Calculated properties

- C10H6CoN6NaO8 (P-1): r2SCAN+rVV10 u_rms(N) along a at 298 K 0.140 angstrom, b-axis RMS displacement of N at 298 K 0.135 angstrom, r.m.s. amplitude of thermal vibration of N along the c-axis at T = 298 K 0.130 angstrom, u_rms(H) along a at 298 K 0.190 angstrom, b-axis RMS displacement of H at 298 K 0.223 angstrom, r.m.s. amplitude of thermal vibration of H along the c-axis at T = 298 K 0.206 angstrom
- MgSr2As2 (Cmc21): r2SCAN+rVV10 u_rms(Sr) along a at 298 K 0.099 angstrom, b-axis RMS displacement of Sr at 298 K 0.107 angstrom, r.m.s. amplitude of thermal vibration of Sr along the c-axis at T = 298 K 0.108 angstrom, u_rms(Mg) along a at 298 K 0.092 angstrom, b-axis RMS displacement of Mg at 298 K 0.104 angstrom, r.m.s. amplitude of thermal vibration of Mg along the c-axis at T = 298 K 0.112 angstrom
- K3BAs2 (C2/c): r2SCAN+rVV10 u_rms(As) along a at 298 K 0.146 angstrom, b-axis RMS displacement of As at 298 K 0.174 angstrom, r.m.s. amplitude of thermal vibration of As along the c-axis at T = 298 K 0.142 angstrom
- HfInCuS4 (Imma): r2SCAN u_rms(Hf) along a at 298 K 0.088 angstrom, b-axis RMS displacement of Hf at 298 K 0.101 angstrom, r.m.s. amplitude of thermal vibration of Hf along the c-axis at T = 298 K 0.098 angstrom, u_rms(S) along a at 298 K 0.087 angstrom, b-axis RMS displacement of S at 298 K 0.088 angstrom, r.m.s. amplitude of thermal vibration of S along the c-axis at T = 298 K 0.091 angstrom
- Mn2TiS4 (C2/m): r2SCAN u_rms(Mn) along a at 298 K 0.104 angstrom, b-axis RMS displacement of Mn at 298 K 0.112 angstrom, r.m.s. amplitude of thermal vibration of Mn along the c-axis at T = 298 K 0.098 angstrom, u_rms(Ti) along a at 298 K 0.094 angstrom, b-axis RMS displacement of Ti at 298 K 0.097 angstrom, r.m.s. amplitude of thermal vibration of Ti along the c-axis at T = 298 K 0.094 angstrom
- IrNiTeO6 (P-31c): r2SCAN+U r.m.s. amplitude of thermal vibration of O along the c-axis at T = 298 K 0.076 angstrom, root-mean-square displacement of oxygen perpendicular to the c axis at 298 K 0.073 angstrom
- Cr2As (P4/nmm): r2SCAN r.m.s. amplitude of thermal vibration of Cr along the c-axis at T = 298 K 0.080 angstrom, root-mean-square displacement of chromium perpendicular to the c axis at 298 K 0.094 angstrom, r.m.s. amplitude of thermal vibration of As along the c-axis at T = 298 K 0.077 angstrom, root-mean-square displacement of arsenic perpendicular to the c axis at 298 K 0.082 angstrom
- SrCl2·2H2O (C2/c): r2SCAN+rVV10 u_rms(H) along a at 298 K 0.209 angstrom, b-axis RMS displacement of H at 298 K 0.198 angstrom, r.m.s. amplitude of thermal vibration of H along the c-axis at T = 298 K 0.222 angstrom, u_rms(Cl) along a at 298 K 0.182 angstrom, b-axis RMS displacement of Cl at 298 K 0.136 angstrom, r.m.s. amplitude of thermal vibration of Cl along the c-axis at T = 298 K 0.122 angstrom
- ZnPtSc (Cmcm): r2SCAN u_rms(Zn) along a at 298 K 0.077 angstrom, b-axis RMS displacement of Zn at 298 K 0.110 angstrom, r.m.s. amplitude of thermal vibration of Zn along the c-axis at T = 298 K 0.086 angstrom
- FeCs2O4 (Pnma): r2SCAN+U u_rms(Cs) along a at 298 K 0.148 angstrom, b-axis RMS displacement of Cs at 298 K 0.144 angstrom, r.m.s. amplitude of thermal vibration of Cs along the c-axis at T = 298 K 0.145 angstrom, u_rms(Fe) along a at 298 K 0.122 angstrom, b-axis RMS displacement of Fe at 298 K 0.120 angstrom, r.m.s. amplitude of thermal vibration of Fe along the c-axis at T = 298 K 0.119 angstrom
- Sr4TeSe3 (P2/c): r2SCAN+rVV10 u_rms(Sr) along a at 298 K 0.101 angstrom, b-axis RMS displacement of Sr at 298 K 0.101 angstrom, r.m.s. amplitude of thermal vibration of Sr along the c-axis at T = 298 K 0.101 angstrom, u_rms(Te) along a at 298 K 0.097 angstrom, b-axis RMS displacement of Te at 298 K 0.096 angstrom, r.m.s. amplitude of thermal vibration of Te along the c-axis at T = 298 K 0.097 angstrom
- CsSrN9 (C2/c): r2SCAN u_rms(Cs) along a at 298 K 0.171 angstrom, b-axis RMS displacement of Cs at 298 K 0.161 angstrom, r.m.s. amplitude of thermal vibration of Cs along the c-axis at T = 298 K 0.127 angstrom, u_rms(Sr) along a at 298 K 0.112 angstrom, b-axis RMS displacement of Sr at 298 K 0.100 angstrom, r.m.s. amplitude of thermal vibration of Sr along the c-axis at T = 298 K 0.107 angstrom
- C4H12N2NiO6S2 (P21/c): r2SCAN+rVV10 u_rms(O) along a at 298 K 0.125 angstrom, b-axis RMS displacement of O at 298 K 0.145 angstrom, r.m.s. amplitude of thermal vibration of O along the c-axis at T = 298 K 0.125 angstrom, u_rms(S) along a at 298 K 0.097 angstrom, b-axis RMS displacement of S at 298 K 0.115 angstrom, r.m.s. amplitude of thermal vibration of S along the c-axis at T = 298 K 0.104 angstrom
- MnCaF6 (R-3): r2SCAN+U r.m.s. amplitude of thermal vibration of Ca along the c-axis at T = 298 K 0.113 angstrom, root-mean-square displacement of calcium perpendicular to the c axis at 298 K 0.133 angstrom, r.m.s. amplitude of thermal vibration of Mn along the c-axis at T = 298 K 0.096 angstrom, root-mean-square displacement of manganese perpendicular to the c axis at 298 K 0.117 angstrom, r.m.s. amplitude of thermal vibration of F along the c-axis at T = 298 K 0.152 angstrom, root-mean-square displacement of fluorine perpendicular to the c axis at 298 K 0.158 angstrom
- CuBa2O3 (Immm): r2SCAN u_rms(O) along a at 298 K 0.108 angstrom, b-axis RMS displacement of O at 298 K 0.093 angstrom, r.m.s. amplitude of thermal vibration of O along the c-axis at T = 298 K 0.088 angstrom
- AlDyO3 (Pnma): r2SCAN u_rms(O) along a at 298 K 0.066 angstrom, b-axis RMS displacement of O at 298 K 0.065 angstrom, r.m.s. amplitude of thermal vibration of O along the c-axis at T = 298 K 0.066 angstrom
- Sn2PtFeNb2 (I-42d): r2SCAN r.m.s. amplitude of thermal vibration of Sn along the c-axis at T = 298 K 0.065 angstrom, root-mean-square displacement of tin perpendicular to the c axis at 298 K 0.065 angstrom
- Sc4N2Se3 (C2/m): r2SCAN u_rms(Sc) along a at 298 K 0.079 angstrom, b-axis RMS displacement of Sc at 298 K 0.074 angstrom, r.m.s. amplitude of thermal vibration of Sc along the c-axis at T = 298 K 0.077 angstrom, u_rms(N) along a at 298 K 0.086 angstrom, b-axis RMS displacement of N at 298 K 0.076 angstrom, r.m.s. amplitude of thermal vibration of N along the c-axis at T = 298 K 0.080 angstrom
- Ir2O2F3 (C2/c): r2SCAN u_rms(F) along a at 298 K 0.086 angstrom, b-axis RMS displacement of F at 298 K 0.085 angstrom, r.m.s. amplitude of thermal vibration of F along the c-axis at T = 298 K 0.095 angstrom
- perovskite VTbO3 (Pnma): r2SCAN+U u_rms(Tb) along a at 298 K 0.060 angstrom, b-axis RMS displacement of Tb at 298 K 0.067 angstrom, r.m.s. amplitude of thermal vibration of Tb along the c-axis at T = 298 K 0.066 angstrom, u_rms(V) along a at 298 K 0.056 angstrom, b-axis RMS displacement of V at 298 K 0.056 angstrom, r.m.s. amplitude of thermal vibration of V along the c-axis at T = 298 K 0.057 angstrom
- In2BaTe2S2 (Cccm): r2SCAN+rVV10 u_rms(Te) along a at 298 K 0.120 angstrom, b-axis RMS displacement of Te at 298 K 0.151 angstrom, r.m.s. amplitude of thermal vibration of Te along the c-axis at T = 298 K 0.111 angstrom, u_rms(S) along a at 298 K 0.123 angstrom, b-axis RMS displacement of S at 298 K 0.128 angstrom, r.m.s. amplitude of thermal vibration of S along the c-axis at T = 298 K 0.132 angstrom
- TiFeO3 (P1): r2SCAN+U u_rms(Fe) along a at 298 K 0.074 angstrom, b-axis RMS displacement of Fe at 298 K 0.074 angstrom, r.m.s. amplitude of thermal vibration of Fe along the c-axis at T = 298 K 0.074 angstrom, u_rms(Ti) along a at 298 K 0.065 angstrom, b-axis RMS displacement of Ti at 298 K 0.065 angstrom, r.m.s. amplitude of thermal vibration of Ti along the c-axis at T = 298 K 0.067 angstrom
- InBi2YO6 (P21/c): r2SCAN u_rms(Y) along a at 298 K 0.074 angstrom, b-axis RMS displacement of Y at 298 K 0.072 angstrom, r.m.s. amplitude of thermal vibration of Y along the c-axis at T = 298 K 0.072 angstrom, u_rms(Bi) along a at 298 K 0.073 angstrom, b-axis RMS displacement of Bi at 298 K 0.075 angstrom, r.m.s. amplitude of thermal vibration of Bi along the c-axis at T = 298 K 0.087 angstrom
- VMg5O6 (C2/m): r2SCAN+U u_rms(O) along a at 298 K 0.063 angstrom, b-axis RMS displacement of O at 298 K 0.063 angstrom, r.m.s. amplitude of thermal vibration of O along the c-axis at T = 298 K 0.063 angstrom